First-principles data

Compound & Symmetry & Case & Functional & Remark & M_tot per cell [μ_B] & Largest atomic spin magnetic moment [μ_B] \\
\hline
ZnCaBaTe3 & Cmcm & neutral V_Zn center, simulation box of 36 atoms & DFT-LDA & doubtful: the moment doesn't fit the electron count, so bands are partly filled on this k-mesh & 0.514 & 0.183 \\